Computed values

titanium replacing one tantalum atom 3.7 Å below the nitrogen-terminated (10-11) face of ε-phase TaN by rev-vdW-DF2 => Ti height above the topmost atoms of the clean surface -3.71 Å, off-center displacement of Ti 0.01 Å, closest titanium–nitrogen contact distance 2.14 Å, closest titanium–tantalum contact distance 2.90 Å, partial charge on Ti from Bader analysis 1.63 e, maximum displacement of the host atoms 0.05 Å
amorphous In-Zn oxide (In:Zn = 2:1), O atom (bonded to 3 In and 1 Zn; to 2 In and 1 Zn without the defect; 3.00 Å from the defect) at an O vacancy holding one H (charge -1; as H on metal; the missing O was bonded to 3 In; nearest metals In at 1.9 Å, In at 2.0 Å, In at 2.7 Å, Zn at 3.0 Å and Zn at 3.1 Å) by DFT-r2SCAN (remark: such values missed their lab check; a learned potential made the glass; it may ionize in a larger cell; metals trap two of the electrons, and in HSE06 such forms are almost never as stable as charge +1) => ¹⁷O quadrupole coupling constant (C_Q) 3.23 MHz, EFG asymmetry parameter η 0.53
MgF2 [P42/mnm], rutile-type structure, in shear on (001) along [010], other stresses relaxed by DFT-PBEsol (remark: the same calculation in r2SCAN missed its lab check) => ideal shear strength (first maximum of the true stress) 15.3 GPa
0°-aligned GaS bilayer with one layer shifting laterally from AbbA BccB to AbbA CaaC registry, at -4% biaxial strain, sites lettered from the bottom, anions in capitals by optB86b-vdW (remark: not checked against measurements) => strained lattice constant a (fixed at the isolated layer's value at this strain) 3.448 Å, change in the electrostatic potential step (top vacuum minus bottom vacuum) 33.7 mV, reversible 2D polarisation P_⊥ (half the absolute change in perpendicular dipole moment per unit area) 0.149 pC/m, interlayer shear strength 266 MPa, 2D stiffness coefficient C11 of a single layer 112.5 N/m, 2D stiffness coefficient C12 of a single layer 33.0 N/m